Computed values

H_i near the SiO2/4H-SiC interface on the polar c-plane faces, 1.5 Å into the amorphous SiO2 from interface 2, the C face, (000-1), of 4H-SiC against SiO2, bonded to 2 O at charge +1, bonded to 1 O at charge -1 | DFT (r2SCAN) (remark: one site in one model; a metastable level in HSE06; includes a wider rearrangement of the stack; the H stays a proton, with its electrons on the stack's own atoms; not converged with the cell's size; its depth differs with its charge; the same calculation in HSE06 missed its lab check) | ε(0/-1) − E_VBM, 4H-SiC 0.92 eV